## Si_C defect near the polar-face SiO₂/4H-SiC interface, 3.0 Å into the 4H-SiC from interface 2, the C face, (000-1), of 4H-SiC against SiO2, at a site bonded to 4 Si
HSE06 results
remark: one site in one model; this method missed its lab check
trap energy ET − EV for the +1/0 transition, with EV of 4H-SiC: 0.33 eV
(+1/0) level below EC of 4H-SiC: 2.81 eV
(+1/0) charge transition level above the a-SiO₂ VBM: 2.72 eV
(+1/0) charge transition level below the CBM of amorphous SiO₂: 4.75 eV

## extra hydrogen atom in an interstitial position near the Al₂O₃/SiC(0001) boundary (4H polytype), 4.8 Å into the 4H-SiC from interface 2, the C face, (000-1), of 4H-SiC against Al2O3, bonded to 1 C + 1 Si at charge +1, bonded to 3 Si at charge -1
r2SCAN results
remark: one site in one model; the same calculation in HSE06 missed its lab check
trap energy ET − EV for the +1/-1 transition, with EV of 4H-SiC: 1.36 eV